r²SCAN+U run on BaYb2CuO5 (Pnma) finished: spin moment of Yb = 0.93 μB, spin moment of Cu = 0.64 μB